Calculated properties

PBEsol on HSE06 geometries predicts that Mg on Al's site next to interstitial H in α-Al2O3 in R-3c (charge +2, spin 1, about C1 symmetry, nucleus: Al with 6 O at 1.83 to 2.01 Å, 1.99 Å from the atom with the most spin) has a ²⁷Al nuclear quadrupole coupling constant (NQCC) of 5.08 MHz and a ∫(ρ↑ − ρ↓) dV over the atom's Voronoi cell of -0.008 electrons.

DD-PBE0 on HSE06 geometries predicts that Al(i) in aluminum nitride (charge +2, spin 1/2, about C3v symmetry, nucleus: Al with 4 N at 1.83 to 2.21 Å and 1 Al at 2.41 Å, 2.41 Å from the atom with the most spin, mean of 3 alike) (remark: this charge is never the stable one) has a ²⁷Al nuclear quadrupole coupling constant (NQCC) of 18.3 MHz and a ∫(ρ↑ − ρ↓) dV over the atom's Voronoi cell of 0.044 electrons.